Calculated properties

1. barium zirconium oxide Ba₂Zr₃O₈ in C2/m, #12, (110) surface, 11.5 Å slab: HSE06 mean distance to the nearest neighbour 2.103 Å, distance between the film's outermost nuclei 9.717 Å, shortest distance between two atoms 1.878 Å
2. yttrium bismuth selenide Y₅Bi₄Se in I4/m, #87, (110) surface, 13.7 Å slab: r²SCAN mean distance to the nearest neighbour 3.001 Å, distance between the film's outermost nuclei 12.83 Å, shortest distance between two atoms 2.827 Å
3. intermetallic La₃Au₂Ag₃(101̄0) surface in P6̄2m, #189, 6.4 Å slab: r²SCAN mean distance to the nearest neighbour 3.005 Å, distance between the film's outermost nuclei 4.660 Å, shortest distance between two atoms 2.890 Å
4. V4NiGa in Cmmm, (100) surface, 5.9 Å film: r²SCAN mean distance to the nearest neighbour 2.465 Å, distance between the film's outermost nuclei 3.887 Å, shortest distance between two atoms 2.386 Å